PBEsol predicts that SnZrPtSTe4Se (Cm) has a G_VRH of 19.52 GPa, a VRH Young's modulus of 49.72 GPa, a highest zone-center phonon frequency of the computed cell of 370.4 cm⁻¹, a Poisson's ratio (Voigt–Reuss–Hill average) of 0.274, a vL (polycrystal) of 2.928 km/s and a transverse elastic wave velocity in the polycrystal of 1.635 km/s.
MACE-MPA-0 (machine-learned potential) gives Zn2Cd4SeS3Te2 (Cm) a G_VRH of 13.91 GPa, a VRH Young's modulus of 37.47 GPa, a highest zone-center phonon frequency of the computed cell of 270.1 cm⁻¹, a mixing energy relative to Cd2ZnS2Te and Cd2ZnSe2Te in the P3m1 structure of 11.26 meV atom⁻¹, a Poisson's ratio (Voigt–Reuss–Hill average) of 0.347 and a vL (polycrystal) of 3.462 km/s.
PET-OMat-S (machine-learned potential) predicts that RhHfSi (Pnma) has a G_VRH of 85.61 GPa, a VRH Young's modulus of 222.2 GPa, a Poisson's ratio (Voigt–Reuss–Hill average) of 0.298, a vL (polycrystal) of 5.248 km/s, a transverse elastic wave velocity in the polycrystal of 2.816 km/s and a Debye characteristic temperature from elastic data of 372.6 K.
MACE-MPA-0 (machine-learned potential) gives FeMn5 (Cmmm) a G_VRH of 69.90 GPa, a VRH Young's modulus of 181.9 GPa, a Poisson's ratio (Voigt–Reuss–Hill average) of 0.301, a vL (polycrystal) of 5.442 km/s, a transverse elastic wave velocity in the polycrystal of 2.904 km/s and a Debye characteristic temperature from elastic data of 433.8 K.